PBEsol run on SrAcAlO4 in No. 107 finished: cell volume per atom = 13.1 Å³/atom
HSE06 run on ZnHg3S2Se2 in No. 5 finished: cell volume per atom = 26.0 Å³/atom
r²SCAN+D3(BJ) run on LaIBr2 in No. 36 finished: cell volume per atom = 34.7 Å³/atom
r2SCAN run on YLuV2O8 in No. 82 finished: cell volume per atom = 11.6 Å³/atom